Simulation summary

Task: estimate the DD-PBE0 on HSE06 geometries result for a C–S defect pair (CO–SO) in monoclinic HfO2 (charge +1, spin 1/2, on the O site with 3 Hf at a mean 2.08 Å and the O site with 3 Hf at a mean 2.08 Å, about C1 symmetry, nucleus: O with 3 Hf at 2.04 to 2.27 Å, 2.71 Å from the atom with the most spin).
Answer: isotropic ¹⁷O hyperfine constant A_iso -6.91 MHz, uniaxial hyperfine constant b of the oxygen-17 nucleus (A∥ = a + 2b) -5.27 MHz, nuclear quadrupole coupling constant of ¹⁷O 0.99 MHz and Voronoi spin population of the atom 0.035 electrons

Q: What does DD-PBE0 on HSE06 geometries give for Si on Al's site next to Y on Al's site in α-Al2O3 (R-3c) (charge 0, spin 1/2, about C3 symmetry, nucleus: O with 1 Si at 1.71 Å and 3 Al at 1.90 to 2.11 Å, 1.71 Å from the atom with the most spin, mean of 3 alike) (remark: this charge is never the stable one)?
A: The isotropic ¹⁷O hyperfine constant A_iso is -41.3 MHz, the uniaxial hyperfine constant b of the oxygen-17 nucleus (A∥ = a + 2b) is -5.22 MHz and the Voronoi spin population of the atom is 0.030 electrons.